DFT results

GGA-PBEsol predicts that BaRhCu2 [R-3m] has a lowest optical phonon frequency at Γ (imaginary shown as negative) of 50.42 cm⁻¹, a basal-plane resistivity due to electron-phonon scattering at 300 K of 12.53 micro-ohm cm, a phonon resistivity ρph parallel to c at T = 300 K of 48.34 micro-ohm cm, a total EPC strength λ of 0.246 and an electronic mean free path ℓ at 300 K of 10.64 nm.
LDA gives 3R-WS2 [R3m] (+3.6% uniaxial strain along [11-20], other dimensions held) a strain-induced change in total energy of 16.88 meV atom⁻¹ and a uniaxial tensile stress (negative in compression) of 8.568 GPa.
GGA-PBEsol gives Sr4PbTe3Se2 [Cm] a cell volume per atom of 33.2 Å^3/atom.
PET-OMat-S (machine-learned potential) predicts that ZrNbCN [Pmma] has a bulk modulus of 243 GPa.
PET-OMat-S (machine-learned potential) gives K2Be2PAs [P-6m2] a VRH shear modulus G of 30.23 GPa, a Young's modulus E in the Hill approximation of 72.94 GPa, a C11 of 120.3 GPa, a C12 of 28.54 GPa, a C13 of 8.63 GPa and a C33 of 64.31 GPa.
SCAN+rVV10 predicts that SrAg4Sb2 [R-3m] (+3% uniaxial strain along [11-20], other dimensions held) has a density of states within about 0.2 eV of the Fermi energy of 0.126 states/eV per atom.
HSE06 gives Zn2SbTe [Amm2] (on the lattice of Cu2SbTe) a calculated bandgap energy of 0.00 eV.
LAK predicts that NbCo2Pt [Fm-3m] has a magnetic moment per atom of 0.94 μB per atom.
HSE06 predicts that Pd5Pt3Si4 [I-42m] has a speed of sound (longitudinal, polycrystalline) of 4.994 km/s, a vt (polycrystal) of 2.392 km/s and a Debye temperature (elastic) of 322.9 K.
DD-r²SCANH predicts that Ca4SSe3 [Pmmm] has a calculated bandgap energy of 3.77 eV.
rMS-RPBEl predicts that RuPt4 [R-3m] has a cell volume per atom of 14.7 Å^3/atom.
HSE06 gives Ba2Al3GaO8 [P1] (remark: doubtful: the cell and its end members may not have kept one structure) a ΔE_mix vs. C2 BaAl2O4 and C2 BaGa2O4 of 3.570 meV atom⁻¹.